Computed values

Within HSE06, a gold atom occupying a gallium lattice site in β-Ga₂O₃ (on the Ga site with 6 O neighbours at a mean 2.00 Å, net spin 1 μB at charge -1 and 0 μB at charge -2) (remark: it has rearranged away from the named sites; a lower electronic state was found; one vibration describes it poorly; such values missed their lab check) is found to have a mean number of phonons emitted (Huang–Rhys factor) on relaxing in charge state -1 from the charge -2 geometry of 110, an accepting-mode phonon energy ħΩ for charge state -1, along the -1/-2 configuration coordinate of 12 meV, a mean number of phonons emitted (Huang–Rhys factor) on relaxing in charge state -2 from the charge -1 geometry of 130 and an accepting-mode phonon energy ħΩ for charge state -2, along the -1/-2 configuration coordinate of 13 meV.
Interstitial oxygen in monoclinic ZrO₂ [No. 14] (net spin 0 μB at charge 0 and 1 μB at charge -1) was studied in HSE06 (remark: a lower electronic state was found; one charge is never the lowest (negative U); one vibration describes it poorly; such values missed their lab check), where its mean number of phonons emitted (Huang–Rhys factor) on relaxing in charge state 0 from the charge -1 geometry equals 70, its accepting-mode phonon energy ħΩ for charge state 0, along the 0/-1 configuration coordinate equals 40 meV and its accepting-mode phonon energy ħΩ for charge state -1, along the 0/-1 configuration coordinate equals 30 meV.
Within r²SCAN, a vacancy of Te in ZnTe [F-43m] (net spin 1 μB at charge +1 and 0 μB at charge 0) (remark: one charge is never the lowest (negative U); one vibration describes it poorly; from an extrapolated curve; such values missed their lab check) is found to have a mean number of phonons emitted (Huang–Rhys factor) on relaxing in charge state +1 from the charge 0 geometry of 85.
O on As's site next to a vacancy of As in zinc-blende GaAs [F-43m] (net spin 0 μB at charge +2 and 1 μB at charge +1, in a metastable form at charge +2) was studied in HSE06 (remark: one charge is never the lowest (negative U); one vibration describes it poorly; such values missed their lab check), where its mean number of phonons emitted (Huang–Rhys factor) on relaxing in charge state +2 from the charge +1 geometry equals 51, its accepting-mode phonon energy ħΩ for charge state +2, along the +2/+1 configuration coordinate equals 10 meV, its mean number of phonons emitted (Huang–Rhys factor) on relaxing in charge state +1 from the charge +2 geometry equals 45, its accepting-mode phonon energy ħΩ for charge state +1, along the +2/+1 configuration coordinate equals 9 meV and its free-to-bound emission linewidth at 0 K (electron capture in charge state +2) equals 0.12 eV.
Within HSE06, C on O's site in MgO [Fm-3m] (net spin 1 μB at charge +3 and 2 μB at charge +2, in a metastable form at charge +3) (remark: it has rearranged away from the named sites; one charge is never the lowest (negative U); one vibration describes it poorly; such values missed their lab check) is found to have a mean number of phonons emitted (Huang–Rhys factor) on relaxing in charge state +3 from the charge +2 geometry of 62, an accepting-mode phonon energy ħΩ for charge state +3, along the +3/+2 configuration coordinate of 24 meV, a mean number of phonons emitted (Huang–Rhys factor) on relaxing in charge state +2 from the charge +3 geometry of 75, an accepting-mode phonon energy ħΩ for charge state +2, along the +3/+2 configuration coordinate of 29 meV and a free-to-bound emission linewidth at 0 K (electron capture in charge state +3) of 0.58 eV.
Within HISS, the hydrogen-phosphorus pair (Hᵢ–P_Si) in low quartz (SiO₂) (net spin 1 μB at charge +1 and 0 μB at charge 0, in a metastable form at charge +1) (remark: one charge is never the lowest (negative U); one vibration describes it poorly; such values missed their lab check) is found to have a mean number of phonons emitted (Huang–Rhys factor) on relaxing in charge state +1 from the charge 0 geometry of 74, an accepting-mode phonon energy ħΩ for charge state +1, along the +1/0 configuration coordinate of 39 meV, a mean number of phonons emitted (Huang–Rhys factor) on relaxing in charge state 0 from the charge +1 geometry of 45, an accepting-mode phonon energy ħΩ for charge state 0, along the +1/0 configuration coordinate of 87 meV and a free-to-bound emission linewidth at 0 K (electron capture in charge state +1) of 0.57 eV.
Within HSE06, Sn on Zn's site next to interstitial H in wurtzite ZnO [P63mc] (net spin 0 μB at charge +3 and 1 μB at charge +2, in a metastable form at charge +3) (remark: one charge is never the lowest (negative U); the pair isn't bound at some charges; one vibration describes it poorly; such values missed their lab check) is found to have a mean number of phonons emitted (Huang–Rhys factor) on relaxing in charge state +3 from the charge +2 geometry of 41, an accepting-mode phonon energy ħΩ for charge state +3, along the +3/+2 configuration coordinate of 48 meV and an accepting-mode phonon energy ħΩ for charge state +2, along the +3/+2 configuration coordinate of 42 meV.
Within HISS, an antimony atom occupying an yttrium lattice site in cubic Y₂O₃ [No. 206] (on the Y site with 6 O neighbours at a mean 2.28 Å, net spin 0 μB at charge -2 and 1 μB at charge -3) (remark: it has rearranged away from the named sites; one charge is never the lowest (negative U); one vibration describes it poorly; from an extrapolated curve; such values missed their lab check) is found to have a mean number of phonons emitted (Huang–Rhys factor) on relaxing in charge state -3 from the charge -2 geometry of 98.